Calculated properties

* Pt2PdY3 in Cmmm, No. 65: r2SCAN meta-GGA lightness (L*) 75, redness (a*) 2, CIELAB b* 15, CIELAB chroma C* 15
* ScZrPt4Si2 in Amm2: r2SCAN meta-GGA lightness (L*) 77, redness (a*) -2, CIELAB b* -1, CIELAB chroma C* 2
* AlLa2 in Pnma, No. 62: r2SCAN meta-GGA lightness (L*) 83, redness (a*) 0.00, CIELAB b* -1, CIELAB chroma C* 1
* Zn2Rh2Ca in P4/mbm, No. 127: r2SCAN meta-GGA lightness (L*) 75, redness (a*) 3, CIELAB b* 3, CIELAB chroma C* 4
* Ga4Au3CuSr2 in P-4m2, No. 115: r2SCAN meta-GGA lightness (L*) 86, redness (a*) -1, CIELAB b* 3, CIELAB chroma C* 3
* SnAgLu in P63mc, No. 186: r2SCAN meta-GGA lightness (L*) 80, redness (a*) -1, CIELAB b* 8, CIELAB chroma C* 8
* Sc6VBi2 in P-62m: r2SCAN meta-GGA lightness (L*) 73, redness (a*) 2, CIELAB b* 5, CIELAB chroma C* 6
* RuRh3 in Pm-3m: r2SCAN meta-GGA lightness (L*) 92, redness (a*) -1, CIELAB b* 2, CIELAB chroma C* 2